Computed values

crystal	space group	case	functional	remark	volume per atom [Å3/atom]
hexagonal Sc4SnC2Se	P-6m2, No. 187	-	optB86b-vdW	-	17
tetragonal HfZr2Pt4As4	I-42m, No. 121	-	PBEsol	-	20
Ir3Mg4	R-3m	-	PET-OMat-S (machine-learned potential)	doubtful: it relaxed to a cell whose proportions differ from the given one's by over 8%	17
Mg3Cu4Ga	I4/mmm	-	PBEsol	-	14
Pt4AuNi5	P4/mmm	spins ferromagnetic	PBEsol	-	13
rhombohedral RuCo2Ni2Si10	R3m, No. 160	at 6 GPa	MS-B86bl	-	13
B2 CsBr	-	-	LDA	-	35
trigonal HgLi2AcBi2	P-3m1, No. 164	-	SCAN	-	27
rhombohedral AgPd2Sn4	R-3m, No. 166	-	PBEsol	-	22
tetragonal WPd	P4/nmm, No. 129	-	PET-MAD-S 1.6 (machine-learned potential)	-	15
trigonal Pd3Nb2S8	P-3m1, No. 164	-	r²SCAN+D3(BJ)	-	24
triclinic RuCo3NiAg3	P1, No. 1	ordered, space group P1, 47% unlike pairs	PBEsol	-	13